Computed values

[SCAN] titanium oxide (TiO2) [P3_221]: calculated band gap = 3.9 eV [observed: TiO2 (phase not stated): band gap = 3.3 eV]
[r2SCAN] molybdenum telluride (MoTe2) [Pa-3]: magnetic moment = 0.7 μB/atom